Computed values

[r2SCAN] AuIrSr4 (#123), (101) surface plane, film thickness 8.5 Å: average distance from each atom to its closest neighbor = 3.074 Å, slab thickness d between the centres of the outermost atoms = 6.807 Å, minimum atomic pair distance r_min = 2.953 Å
[r2SCAN] Ge2NiSr (#63), (001) surface plane, film thickness 4.2 Å: average distance from each atom to its closest neighbor = 2.555 Å, slab thickness d between the centres of the outermost atoms = 2.534 Å, minimum atomic pair distance r_min = 2.316 Å
[PBEsol] InMg3Zn (#12), (100) surface plane, film thickness 10.0 Å: average distance from each atom to its closest neighbor = 2.784 Å, slab thickness d between the centres of the outermost atoms = 9.060 Å, minimum atomic pair distance r_min = 2.503 Å
[r2SCAN] Zr2BN (Cmcm), (001) surface, 4.8 Å film: average distance from each atom to its closest neighbor = 2.070 Å, slab thickness d between the centres of the outermost atoms = 3.456 Å, minimum atomic pair distance r_min = 1.749 Å
[r2SCAN] ordered Nb2W2.5Mo0.5 (#123), (110) surface plane, film thickness 9.0 Å: average distance from each atom to its closest neighbor = 2.718 Å, slab thickness d between the centres of the outermost atoms = 6.841 Å, minimum atomic pair distance r_min = 2.642 Å
[PBEsol] Al4CoCu2, (100) film, about 12 Å thick, orientation given in the ordered crystal's axes, with tin in place of the outermost aluminum: average distance from each atom to its closest neighbor = 2.536 Å, geometric thickness (center to center of the outermost atoms) = 12.32 Å, nearest-neighbor distance between a substituted site and the rest of the film = 2.595 Å
[r2SCAN] SiTi2 (#194), (10-10) surface plane, film thickness 15.2 Å: average distance from each atom to its closest neighbor = 2.573 Å, slab thickness d between the centres of the outermost atoms = 14.10 Å, minimum atomic pair distance r_min = 2.504 Å
[r2SCAN] Pd3W (#59), (100) surface plane, film thickness 9.0 Å: average distance from each atom to its closest neighbor = 2.641 Å, slab thickness d between the centres of the outermost atoms = 6.850 Å, minimum atomic pair distance r_min = 2.565 Å